DFT results

V2CuGa in P4/mmm, no. 123 by GGA-PBEsol → formation energy -0.1 eV per atom